Calculated properties

Task: estimate the LAK on r2SCAN geometries result for a Zn atom (bonded to 4 O; 2.23 Å from the defect) at interstitial H (charge -1; as a hydroxyl; nearest metals Zn at 2.2 Å, Zn at 2.4 Å, Zn at 2.5 Å, Zn at 2.6 Å and Zn at 2.7 Å) in amorphous Ga-Zn-O with Ga:Zn = 1:2 (remark: such values missed their lab check; a learned potential made the glass; metals trap two of the electrons, and in HSE06 such forms are almost never as stable as charge +1; includes a lasting rearrangement of the glass).
Answer: ⁶⁷Zn quadrupole coupling constant (C_Q) 21.7 MHz

Q: What does r2SCAN give for the recoil ejection of SiF3 from the surface of HF-modified H:Si₀.₅Ge₀.₅(100)-(2×1) (4.9 added HF/nm², originally one H per dimer atom) (surface-normal impulse toward the vacuum on all of SiF₃, linked to the slab by 1 Si–Ge bond, its Si located 1.44 Å below the uppermost atom, 1.22 nm² cell at 0 K)?
A: The Si–Ge bond length to the surface before the recoil is 2.35 Å, the mean Si-F bond length within the group before the kick is 1.59 Å and the sum of Bader charges over the group's atoms prior to recoil is -0.09 e.

Q: What does r2SCAN+rVV10 with HSE06 band edges give for a Sn substitutional on Mg (Sn(Mg)) in ordered Mg₀.₇₅Cd₀.₂₅Te (#215) (ordered alloy) (remark: spin-orbit coupling matters here, and is left out; the host's gap may be too narrow)?
A: The (+2/+1) level relative to the valence band maximum is 0.86 eV, the (+2/+1) level's depth below the conduction band minimum is 1.89 eV, the (+1/0) level relative to the valence band maximum is 1.34 eV and the (+1/0) level's depth below the conduction band minimum is 1.42 eV.

Task: estimate the r2SCAN result for the N-Sr pair (N(O)–Sr(Hf)) in ordered Hf₀.₅Zr₀.₅O₂ (#7) (polar orthorhombic phase, Hf and Zr in alternate (001) planes, charge +1, at a 3-fold site of O, C1 symmetry, local vibrational mode: the only one) (remark: its lab check passed, but had no case like this).
Answer: change in harmonic vibrational frequency on ¹⁵N labelling of the ¹⁴N atom of the defect -17.5 cm^-1 and ¹⁶O → ¹⁸O isotope shift of the harmonic frequency for an O atom 1.47 Å from the defect N atom -14.2 cm^-1

Q: What does RPBE//rev-vdW-DF2 give for AlH2(dmap) adsorbed on Al-terminated NiAl(100) (dmap: 1-dimethylamino-2-propoxide) (remark: the same calculation in rev-vdW-DF2 missed its lab check on binding energies)?
A: The harmonic ΔG_ads at 200 °C, 10 Pa is -0.51 eV, the harmonic ΔG_ads at 300 °C, 10 Pa is -0.21 eV and the harmonic ΔG_ads at 400 °C, 10 Pa is 0.09 eV.

Task: estimate the BEEF-vdW on rev-vdW-DF2 geometries result for an ordered monolayer of the carboxylic acid C7H6O2 (R-COOH → RCOO* + H*, R = phenyl, H* on a surface anion) on adsorbate-free rutile-type SnO₂(110) (2-molecule cell, 4.66 molecules/nm²) (remark: this kind of calculation missed its lab check; sensitive to the slab's thickness; such changes were mostly too negative).
Answer: work function shift relative to the uncoated surface, from the vacuum potential step in the absence of band bending -1.87 eV

Task: estimate the RPBE//rev-vdW-DF2 result for the reaction Ru(chd)(CO)3* → Ru(cyclo[CH2CHCHCHCHCH])(CO)3* + H* on Al-terminated RuAl(100) precovered with 1.2 chd per nm² (1.61 nm² cell, chd: 1,3-cyclohexadiene) (remark: it binds differently on the clean surface).
Answer: change in transition-state energy from the clean surface, with both energies relative to the gas 0.84 eV

Q: What does PBEsol give for Cl diffusion along the coincidence interface of Cu(111) with N-terminated wurtzite AlN(000-1) (matched at 13:9 surface cells, rotated by 13.9°, AlN strained by -2.2% and -2.2%) (remark: the same calculation in r2SCAN missed its lab check; an idealized interface; the cell's two interfaces act on each other across the thin layer)?
A: The relative stability of substitutional Cl (energy above the lowest-energy Cl state there) is 0.18 eV, the ΔE(Cl_Cu–V_Cu) vs. the lowest-energy Cl configuration there is 0.68 eV and the Cl interstitial(cy) energy relative to the Cl ground-state configuration there is 0.00 eV.

Q: What does rev-vdW-DF2 give for Rh(100) with adsorbed HCN?
A: The minimum adsorbate–surface C–Rh distance is 2.07 Å, the minimum adsorbate–surface N–Rh distance is 1.97 Å, the carbon–hydrogen bond length in the adsorbate is 1.10 Å and the carbon–nitrogen bond length in the adsorbate is 1.34 Å.

Task: estimate the PBE0-D3(BJ) on r2SCAN+rVV10 geometries result for the reaction Si-O + NH3 → Si-NH2 + H-O of one molecule with one Si-O bond in glassy Y₂Si₂O₇ (min. found across such bonds) (remark: the same calculation in r2SCAN+rVV10 missed its lab check on reaction energies; a learned potential made the glass; the search is unsure in glasses with a metal).
Answer: reaction energy ΔE referenced to the isolated molecule and the bare glass, negative if favorable -0.08 eV

Q: What does PBEsol + non-self-consistent spin-orbit coupling on rescaled r2SCAN geometries give for a free-standing 0.65 nm diameter [0001] nanowire of Re (P63/mmc) (10 atoms per repeat, 300 K, current along the wire) (remark: not checked against measurements)?
A: The ballistic Landauer conductance is 6.09 G₀, the conductance per unit cross-section in the ballistic limit is 1.44 ×10¹⁵ S/m², the ballistic conductance per unit area normalised by its bulk value is 1.45 and the conductivity normalised by its bulk value at the same constant τ is 1.09.

Task: estimate the optB86b-vdW on r2SCAN geometries result for vacancy-mediated migration of Ge in tungsten (#223) (on the W sublattice, in a pair with one W vacancy) (remark: not checked against measurements).
Answer: 3D migration barrier 2.68 eV, energy of the highest solute–vacancy exchange transition state above the lowest-energy solute–vacancy pair 1.36 eV and solute–vacancy binding energy (positive = attractive) 0.43 eV